Simulation summary

r2SCAN+rVV10 with HSE06 band edges predicts that cubic GaP (110) deposited on trigonal Si₃N₄ (101̄0) has a valence band offset ΔE_v (positive if lower in Si₃N₄) of 1.92 eV and a conduction band offset ΔE_c (positive if lower in Si₃N₄) of -2.01 eV. r2SCAN+rVV10 with HSE06 band edges predicts that trigonal BeF₂ (101̄0) deposited on tetragonal MgF₂ (100) has a valence band offset ΔE_v (positive if lower in MgF₂) of -0.508 eV and a conduction band offset ΔE_c (positive if lower in MgF₂) of 0.927 eV. r2SCAN+rVV10 with HSE06 band edges gives I4/mmm Ba2ZnN2(101) on P21/m V2O5(001) a valence band offset ΔE_v (positive if lower in V₂O₅) of 2.01 eV and a conduction band offset ΔE_c (positive if lower in V₂O₅) of 0.363 eV. r2SCAN+rVV10 with HSE06 band edges predicts that Fm-3m LiCl(100) on P63/mmc InSe(0001), fit 2 has a valence band offset ΔE_v (positive if lower in InSe) of -2.24 eV and a conduction band offset ΔE_c (positive if lower in InSe) of 4.53 eV. r2SCAN+rVV10 with HSE06 band edges gives scheelite-type CaWO₄ (001) deposited on orthorhombic Bi₂TeO₆ (010) a valence band offset ΔE_v (positive if lower in Bi₂TeO₆) of -1.12 eV and a conduction band offset ΔE_c (positive if lower in Bi₂TeO₆) of 1.49 eV. r2SCAN+rVV10 with HSE06 band edges gives orthorhombic Ba₅Sb₄ (100) deposited on cubic KCl (100), coincidence cell 2 a valence band offset ΔE_v (positive if lower in KCl) of 4.72 eV and a conduction band offset ΔE_c (positive if lower in KCl) of -1.16 eV. r2SCAN+rVV10 with HSE06 band edges gives tetragonal PbF₄ (001) deposited on orthorhombic YF₃ (010) a valence band offset ΔE_v (positive if lower in YF₃) of -1.46 eV and a conduction band offset ΔE_c (positive if lower in YF₃) of -8.02 eV. r2SCAN+rVV10 with HSE06 band edges predicts that α-CaF₂ (111) deposited on orthorhombic YCuS₂ (001) has a valence band offset ΔE_v (positive if lower in YCuS₂) of -3.70 eV and a conduction band offset ΔE_c (positive if lower in YCuS₂) of 3.14 eV. r2SCAN+rVV10 with HSE06 band edges predicts that Fm-3m LiI(100) on F-43m NbRuSb(110) has a valence band offset ΔE_v (positive if lower in NbRuSb) of -2.61 eV and a conduction band offset ΔE_c (positive if lower in NbRuSb) of 1.36 eV. r2SCAN+rVV10 with HSE06 band edges gives B1 KF (100) deposited on hexagonal BN (0001) a valence band offset ΔE_v (positive if lower in BN) of -1.04 eV and a conduction band offset ΔE_c (positive if lower in BN) of 1.84 eV. r2SCAN+rVV10 with HSE06 band edges gives cubic InP (100) deposited on cubic Si (100) a valence band offset ΔE_v (positive if lower in Si) of -0.417 eV and a conduction band offset ΔE_c (positive if lower in Si) of -0.151 eV. Experiment gives the interface of Si with InP a valence band offset of 0.57 eV (Si's edge is the higher, (110) face, amorphous Si on InP(110), staggered gaps, photoemission) and a conduction band offset of 0.41 eV (in size, (110) face, amorphous Si overlayer, photoemission). r2SCAN+rVV10 with HSE06 band edges predicts that cubic NaCl (100) deposited on cubic ZnSe (110), coincidence cell 2 has a valence band offset ΔE_v (positive if lower in ZnSe) of -2.39 eV and a conduction band offset ΔE_c (positive if lower in ZnSe) of 1.96 eV. r2SCAN+rVV10 with HSE06 band edges predicts that F-43m ZnS(111)A on Pnma BaSi2O5(100) has a valence band offset ΔE_v (positive if lower in BaSi₂O₅) of 2.26 eV and a conduction band offset ΔE_c (positive if lower in BaSi₂O₅) of -1.02 eV. r2SCAN+rVV10 with HSE06 band edges predicts that cubic BaSe (100) deposited on tetragonal ScVO₄ (110) has a valence band offset ΔE_v (positive if lower in ScVO₄) of 3.50 eV and a conduction band offset ΔE_c (positive if lower in ScVO₄) of 2.03 eV. r2SCAN+rVV10 with HSE06 band edges predicts that cubic BaSnO₃ (100) deposited on PbFCl-type LaSF (001) has a valence band offset ΔE_v (positive if lower in LaSF) of -0.377 eV and a conduction band offset ΔE_c (positive if lower in LaSF) of -0.146 eV. r2SCAN+rVV10 with HSE06 band edges predicts that rhombohedral ZnPtF₆ (011̄2) deposited on bixbyite Lu₂O₃ (100) has a valence band offset ΔE_v (positive if lower in Lu₂O₃) of -1.77 eV and a conduction band offset ΔE_c (positive if lower in Lu₂O₃) of -3.22 eV. r2SCAN+rVV10 with HSE06 band edges gives P21/c HfO2(10-1) on Pnna BiTaO4(110) a valence band offset ΔE_v (positive if lower in BiTaO₄) of -0.199 eV and a conduction band offset ΔE_c (positive if lower in BiTaO₄) of 1.25 eV. r2SCAN+rVV10 with HSE06 band edges predicts that cubic LiCl (100) deposited on orthorhombic Rb₂Se₃ (010) has a valence band offset ΔE_v (positive if lower in Rb₂Se₃) of -3.40 eV and a conduction band offset ΔE_c (positive if lower in Rb₂Se₃) of 2.95 eV. r2SCAN+rVV10 with HSE06 band edges predicts that hexagonal MoTe₂ (0001) deposited on orthorhombic AlGaN₂ (010) [wurtzite (10-10)] has a valence band offset ΔE_v (positive if lower in AlGaN₂) of 1.56 eV and a conduction band offset ΔE_c (positive if lower in AlGaN₂) of -1.62 eV. r2SCAN+rVV10 with HSE06 band edges predicts that α-CaF₂ (110) deposited on chalcopyrite CaGeN₂ (110) has a valence band offset ΔE_v (positive if lower in CaGeN₂) of -4.55 eV and a conduction band offset ΔE_c (positive if lower in CaGeN₂) of 0.934 eV. r2SCAN+rVV10 with HSE06 band edges predicts that TiO₂ (110) (P4₂/mnm) deposited on SiC (110) (F4̄3m) has a valence band offset ΔE_v (positive if lower in SiC) of -1.39 eV and a conduction band offset ΔE_c (positive if lower in SiC) of -0.237 eV. r2SCAN+rVV10 with HSE06 band edges predicts that spinel MgSc₂S₄ (110) deposited on rhombohedral GeTe (112̄0) has a valence band offset ΔE_v (positive if lower in GeTe) of -1.85 eV and a conduction band offset ΔE_c (positive if lower in GeTe) of 0.0506 eV. r2SCAN+rVV10 with HSE06 band edges gives cubic MgS (100) deposited on orthorhombic Ca₂Si (001) a valence band offset ΔE_v (positive if lower in Ca₂Si) of -2.80 eV and a conduction band offset ΔE_c (positive if lower in Ca₂Si) of 0.354 eV. r2SCAN+rVV10 with HSE06 band edges predicts that rhombohedral Al₂O₃ (011̄2) deposited on trigonal SiO₂ (101̄1), coincidence cell 2 has a valence band offset ΔE_v (positive if lower in SiO₂) of 0.903 eV and a conduction band offset ΔE_c (positive if lower in SiO₂) of 1.24 eV.